When neutral copper in an interstitial position in ordered Ga0.25Al0.75P0.25As0.75 (P3m1) (32-atom cell, from the pure elements) is calculated with PET-OMat-S+D3(BJ) (machine-learned potential), the formation enthalpy is 1.54 eV.
When the (10-10) surface of Sc3PtGa5 (P-62m) (5.7 Å film) is calculated with PBEsol, the surface energy σ is 1.68 J/m2.
We ran r2SCAN on the (110) surface of In3As2Sb (Cmc21) (4.3 Å film) and found that its valence band maximum below the vacuum level is 5.39 eV.
We ran r2SCAN+D3(BJ) on an isolated sheet of InSb5Se4Te5 (Cm) (2 layers) and found that its calculated min. direct gap is 0.606 eV.
We ran r2SCAN+SOC on the (110) surface of Zr5Rh4Cu (P4/mmm) (4.6 Å film) and found that its N(E) within ~0.2 eV of EF is 0.797 states/eV per atom.
We ran PBEsol on the (110) surface of V4Mo5 intermetallic (I4/mmm) (6.5 Å film) and found that its surface energy σ is 3.09 J/m2.
We ran PBEsol on a (11-20)-oriented As2CoO6 surface (P-31m) (4.8 Å film) (remark: not the ground state) and found that its valence band maximum below the vacuum level is 6.21 eV.
We ran PBEsol on neutral germanium on the manganese site (site 3 of 3) in lanthanum copper manganese germanide (La2CuMn3Ge4) (P-4m2) (30-atom cell) and found that its N(E) within ~0.4 eV of EF is 0.579 states/eV per atom, its spin polarization near the Fermi level is -20.19 %, its total spin magnetic moment of the cell is 18.01 μB and its highest spin moment of any atom is 2.917 μB.
When zirconium gallium oxide (Zr3GaO) (Cmcm) is calculated with SevenNet-l3i5 (machine-learned potential) (remark: doubtful: it relaxed to a cell whose proportions differ from the given one's by over 8%), the atomic volume is 17.7 A^3/atom.
When ordered ZrS0.5Se1.5 (Pmn21) is calculated with r2SCAN+D3(BJ), the a-axis length is 3.763 angstrom, the b is 6.502 angstrom, the lattice constant c is 12.38 angstrom, the density ρ is 4.951 g/cm³, the mean distance to the closest neighbouring atom is 2.624 angstrom and the mean bond length at the S site for 3-fold coordination is 2.562 angstrom.
When ordered PbSnSe1.5Te0.5 (Amm2) is calculated with rVV10 (remark: doubtful: the gap is so narrow that the bands may be inverted), the reciprocal of the direction-averaged inverse hole effective mass is 0.124 m_0.
When V5IrGa2 intermetallic (I4/mmm) is calculated with SevenNet-0 (machine-learned potential) (remark: doubtful: it relaxed to a cell whose proportions differ from the given one's by over 8%), the atomic volume is 13.9 A^3/atom.
We ran HSE06 on the (001) surface of cesium silver chloride (Cs2AgCl) (Cmcm) (9.8 Å film) and found that its calculated min. direct gap is 0.444 eV.
When iron platinum nitride (Fe3PtN) (Pm-3m) is calculated with PET-OMat-S (machine-learned potential), the K0 is 175 GPa.
When CsKAs2F8 (C2) is calculated with HSE06+BSE, the optical transition energy (median) is 10.16 eV.
We ran HSE06 on Y4Au3Zn intermetallic (P4/mmm) and found that its N(E) within ~0.2 eV of EF is 0.479 states/eV per atom.